compound; functional; remark; result
a single Cu adatom on two layers of pseudomorphic Re on Ru(0001); transition-state theory on PBEsol with r2SCAN+rVV10's prefactor; "not checked against measurements; the added element's arrangement is assumed"; "rate per path of hopping in the easiest direction (25 °C) 4.9e+09 s⁻¹; rate per path of hopping in the easiest direction (100 °C) 1.7e+10 s⁻¹; rate per path of hopping in the easiest direction (250 °C) 6.7e+10 s⁻¹"
a single Ru adatom on two layers of pseudomorphic Ru on Cu(111); transition-state theory on PBEsol; "not checked against measurements; a lower route may have been missed; the adatom is partly embedded, or the surface buckles under it; probably depends on the cell's size; functionals disagree on its spin; the added element's arrangement is assumed; the prefactor is assumed, and may be tenfold off"; "rate per path of hopping in the easiest direction (25 °C) 18 s⁻¹; rate per path of hopping in the easiest direction (100 °C) 4800 s⁻¹; rate per path of hopping in the easiest direction (250 °C) 2.9e+06 s⁻¹; rate per path of hopping in the easiest direction (400 °C) 1.1e+08 s⁻¹"